First-principles data

With r2SCAN+rVV10, we obtain for Zn2(PO4)(OH) [P-1] a crystal density of 4.22 g cm⁻³, a decomposition energy (negative if stable) of -20 meV per atom and a crystal binding energy relative to isolated atoms of 4.57 eV atom⁻¹. In the lab, Zn2(PO4)(OH) (P-1) shows a density of 4.12 g/cm³ (tarbuttite, measured specific gravity).

Calculations on Ca5Al2Bi6 [Pbam] with r2SCAN+rVV10 yield a crystal density of 6.31 g cm⁻³, a decomposition energy (negative if stable) of -7 meV per atom, a crystal binding energy relative to isolated atoms of 3.36 eV atom⁻¹ and a density of states at the Fermi level of 0.18 per eV per atom.

With r2SCAN+rVV10, we obtain for Cu2SiTe3 [Cc] a crystal density of 5.80 g cm⁻³, a decomposition energy (negative if stable) of 21 meV per atom and a crystal binding energy relative to isolated atoms of 3.51 eV atom⁻¹. Experimentally, Cu2SiTe3 (cubic or tetragonal) has a density of 5.47 g/cm³ (300 K).

With DFT-r2SCAN, we obtain for Pu2Cu7 [R-3m] a crystal density of 11.18 g cm⁻³, a decomposition energy (negative if stable) of 8 meV per atom, a crystal binding energy relative to isolated atoms of 3.83 eV atom⁻¹ and a density of states at the Fermi level of 0.79 per eV per atom.

Calculations on rock-salt VN [Fm-3m] (no spin) with DFT-r2SCAN yield a crystal density of 6.26 g cm⁻³, a crystal binding energy relative to isolated atoms of 5.88 eV atom⁻¹ and a density of states at the Fermi level of 0.828 per eV per atom. In experiments on VN (Fm-3m), the density is 6.1 g/cm³ (given as specific gravity). In experiments on VN (NaCl type, Fm-3m), the cohesive energy is 6.395 eV per atom.

With DFT-r2SCAN, we obtain for InNb12Sn3 [No. 47] a crystal density of 8.82 g cm⁻³, a decomposition energy (negative if stable) of 11 meV per atom, a crystal binding energy relative to isolated atoms of 5.77 eV atom⁻¹ and a density of states at the Fermi level of 1.43 per eV per atom.

With r2SCAN+rVV10, we obtain for Mg8SrTe12Zn3 [No. 1] a crystal density of 4.19 g cm⁻³, a decomposition energy (negative if stable) of 63 meV per atom and a crystal binding energy relative to isolated atoms of 3.07 eV atom⁻¹.

With DFT-r2SCAN, we obtain for β-As2Te3 [R-3m] (no spin) a crystal density of 5.99 g cm⁻³ and a crystal binding energy relative to isolated atoms of 2.48 eV atom⁻¹. In the lab, As2Te3 (C2/m) shows a cohesive energy of 2.64 eV per atom (heats of formation). In the lab, As2Te3 (monoclinic, C2/m) shows a density of 6 g/cm³ (single crystal, 293 K).

With DFT-r2SCAN, we obtain for Ag11F72V12Zn [No. 12] a crystal density of 3.75 g cm⁻³, a decomposition energy (negative if stable) of 15 meV per atom, a crystal binding energy relative to isolated atoms of 4.16 eV atom⁻¹ and a density of states at the Fermi level of 0.21 per eV per atom.

With r2SCAN+rVV10, we obtain for Ag2CuSr3 [No. 62] a crystal density of 4.96 g cm⁻³, a decomposition energy (negative if stable) of 25 meV per atom, a crystal binding energy relative to isolated atoms of 2.88 eV atom⁻¹ and a density of states at the Fermi level of 0.48 per eV per atom.

With r2SCAN+rVV10, we obtain for Dy5Ni2Sb [No. 140] a crystal density of 9.27 g cm⁻³, a decomposition energy (negative if stable) of 7 meV per atom and a density of states at the Fermi level of 0.74 per eV per atom.

Calculations on NbOZr3 [No. 221] with DFT-r2SCAN yield a crystal density of 7.03 g cm⁻³, a decomposition energy (negative if stable) of 96 meV per atom, a crystal binding energy relative to isolated atoms of 6.39 eV atom⁻¹ and a density of states at the Fermi level of 0.54 per eV per atom.

With DFT-PBEsol, we obtain for CaGa2Pt4 [No. 136] a crystal density of 13.44 g cm⁻³, a decomposition energy (negative if stable) of 30 meV per atom and a density of states at the Fermi level of 0.38 per eV per atom.

Calculations on Co7PdSi8 [No. 2] (spin polarisation off) with DFT-r2SCAN yield a crystal density of 6.52 g cm⁻³, a crystal binding energy relative to isolated atoms of 5.05 eV atom⁻¹ and a density of states at the Fermi level of 0.373 per eV per atom.

With DFT-r2SCAN, we obtain for MnCo5Al6 [Cmmm] a crystal density of 6.03 g cm⁻³, a decomposition energy (negative if stable) of 33 meV per atom, a crystal binding energy relative to isolated atoms of 4.50 eV atom⁻¹ and a density of states at the Fermi level of 0.24 per eV per atom.

With DFT-r2SCAN, we obtain for CrCu24S32Sn3W4 [No. 121] a crystal density of 5.17 g cm⁻³, a decomposition energy (negative if stable) of 54 meV per atom, a crystal binding energy relative to isolated atoms of 4.09 eV atom⁻¹ and a density of states at the Fermi level of 0.00 per eV per atom.

With DFT-r2SCAN, we obtain for AlGa3P4 [No. 121] a crystal density of 3.68 g cm⁻³, a decomposition energy (negative if stable) of 3 meV per atom and a crystal binding energy relative to isolated atoms of 3.79 eV atom⁻¹.

Calculations on RbS3Sb [No. 4] with r2SCAN+rVV10 yield a crystal density of 3.43 g cm⁻³, a decomposition energy (negative if stable) of 40 meV per atom and a crystal binding energy relative to isolated atoms of 3.21 eV atom⁻¹.

With DFT-r2SCAN, we obtain for Ga2SnTa5 [No. 69] a crystal density of 13.91 g cm⁻³, a decomposition energy (negative if stable) of 16 meV per atom, a crystal binding energy relative to isolated atoms of 6.33 eV atom⁻¹ and a density of states at the Fermi level of 0.61 per eV per atom.

Calculations on As2STe2 [No. 166] with DFT-r2SCAN yield a crystal density of 5.44 g cm⁻³, a decomposition energy (negative if stable) of 53 meV per atom and a crystal binding energy relative to isolated atoms of 2.66 eV atom⁻¹.

With r2SCAN+rVV10, we obtain for Hg3In2Se6 [No. 5] a crystal density of 6.97 g cm⁻³, a decomposition energy (negative if stable) of 7 meV per atom and a crystal binding energy relative to isolated atoms of 2.61 eV atom⁻¹.

With r2SCAN+U, we obtain for Sr16CuNi15O48 [P-1] a crystal density of 5.40 g cm⁻³ and a decomposition energy (negative if stable) of 22 meV per atom.

With DFT-r2SCAN, we obtain for Sc3Mn4Al4 [Immm] a crystal density of 3.85 g cm⁻³, a decomposition energy (negative if stable) of 158 meV per atom, a crystal binding energy relative to isolated atoms of 3.82 eV atom⁻¹ and a density of states at the Fermi level of 0.68 per eV per atom.

With r2SCAN+rVV10, we obtain for double perovskite Cs2NaScCl6 [Fm-3m] a crystal density of 3.22 g cm⁻³, a decomposition energy (negative if stable) of -29 meV per atom and a crystal binding energy relative to isolated atoms of 3.96 eV atom⁻¹.

Calculations on CdMg3Se4 [No. 215] with r2SCAN+rVV10 yield a crystal density of 3.92 g cm⁻³, a decomposition energy (negative if stable) of 15 meV per atom and a crystal binding energy relative to isolated atoms of 3.46 eV atom⁻¹.

Calculations on CdZn4S5 [P3m1] with DFT-r2SCAN yield a crystal density of 4.29 g cm⁻³, a decomposition energy (negative if stable) of 23 meV per atom and a crystal binding energy relative to isolated atoms of 3.10 eV atom⁻¹.

With DFT-r2SCAN, we obtain for CaGa [No. 63] a crystal density of 3.54 g cm⁻³, a decomposition energy (negative if stable) of -3 meV per atom, a crystal binding energy relative to isolated atoms of 3.00 eV atom⁻¹ and a density of states at the Fermi level of 0.44 per eV per atom.

Calculations on NbMoBC [Cmcm] with DFT-r2SCAN yield a crystal density of 8.13 g cm⁻³, a crystal binding energy relative to isolated atoms of 7.10 eV atom⁻¹ and a density of states at the Fermi level of 0.288 per eV per atom.

Calculations on La7O48PbY24 [No. 148] with DFT-HSE06 yield a crystal density of 5.43 g cm⁻³ and a decomposition energy (negative if stable) of 38 meV per atom.

Calculations on DyAsO4 [I41/amd] with DFT-r2SCAN yield a crystal density of 6.38 g cm⁻³ and a decomposition energy (negative if stable) of -237 meV per atom.

Calculations on Ba24Mn7SiO40 [I-4m2] with DFT-HSE06 yield a crystal density of 5.83 g cm⁻³ and a decomposition energy (negative if stable) of 35 meV per atom.

With r2SCAN+rVV10, we obtain for Ta3W2Mo4 [P-3m1] a crystal density of 14.74 g cm⁻³, a decomposition energy (negative if stable) of 31 meV per atom, a crystal binding energy relative to isolated atoms of 7.45 eV atom⁻¹ and a density of states at the Fermi level of 0.40 per eV per atom.